Simulation summary

According to AM05, radium sulfide (RaS2) [C2/c, No. 15] has a formation energy from the elements of -1.31 eV/atom.

At the B1WC level, Ga2AsSb [P-4m2] (+2.25% biaxial strain in the (001) plane) shows a calculated electronic band gap of 0.47 eV. Experiment gives unstrained GaAs0.5Sb0.5 (alloy, F-43m) a band gap of 0.81 eV.

At the r²SCAN-L level, intermetallic AlZn3 [R-3m, No. 166] ((0001) biaxial strain, ε_∥ = +3%, ε_⊥ = 0) (remark: doubtful) shows an E_strain of 14.66 meV/atom.

At the HSE06 level, Ba2PbSnSe3S [Pm, No. 6] shows a calculated electronic band gap of 1.97 eV.

According to PBEsol, barium platinum phosphide (Ba4PtP) [P2/m, No. 10] (biaxially strained by -0.5% in the (010) plane) has an average volume per atom of 45.3 Å³ per atom.

At the LDA level, η-AuSn4 [Ccce] (-1.6% biaxial strain in the (010) plane) shows a D(E) averaged from about 0.2 eV below to about 0.2 eV above E_F of 0.447 states/eV per atom.

At the r2SCAN level, CsCdSbCl6 [P312] shows a ρ_calc of 2.992 g/cc, an avg. NN distance r_NN of 2.743 Å, an a-axis lattice constant of 6.909 Å, a lattice constant c of 7.783 Å and an average distance from the Cd site to its 6 nearest neighbors of 2.644 Å.

At the PBEsol level, intermetallic TiRhPt [P6_3/mmc, No. 194] shows a K_0 of 240 GPa.

According to PBEsol, calcium tin arsenide (Ca2Sn3As) [Cm, No. 8] has a D(E) averaged from about 0.4 eV below to about 0.4 eV above E_F of 0.422 states/eV per atom, a maximum zone-centre vibrational frequency of the computational cell of 215.9 cm⁻¹ and an alloy formation enthalpy from the Cmcm parent compounds CaSn2 and CaAs2 of 2.936 meV/atom.

At the LDA level, intermetallic TiRhAl2 [P-6m2, No. 187] shows an average volume per atom of 14.7 Å³ per atom.

At the mBEEF level, intermetallic Ni5In [C2/m, No. 12] shows a net magnetic moment μ of 0.47 μB/atom.

At the r2SCAN level, intermetallic TiMnCoSn [F-43m, No. 216] shows an a-axis lattice constant of 6.023 Å, a ρ_calc of 8.525 g/cc, an avg. NN distance r_NN of 2.608 Å, a distance from manganese to the closest atom in its first coordination shell of 2.608 Å and a longest Mn bond length in the first coordination shell of 2.608 Å.

According to vdW-DF-cx, zirconium titanium niobium silicide (ZrTiNb2Si2) [P4mm, No. 99] (remark: doubtful: it includes the strain energy of another functional's geometry) has a formation energy from the elements of -0.67 eV/atom.

At the optB86b-vdW level, intermetallic Pt2CuZn [I4/mmm, No. 139] (remark: doubtful: it includes the strain energy of another functional's geometry) shows a formation energy from the elements of -0.36 eV/atom.

According to r2SCAN, ordered InP0.4Sb0.6 [I-4m2, No. 119] (remark: without LO-TO splitting) has a maximum zone-center phonon frequency (no LO-TO splitting) of 292 cm⁻¹.

According to PET-OMAD-S (machine-learned potential), strontium tin selenide (SrSn4Se5) [Immm, No. 71] has an average volume per atom of 27.2 Å³ per atom.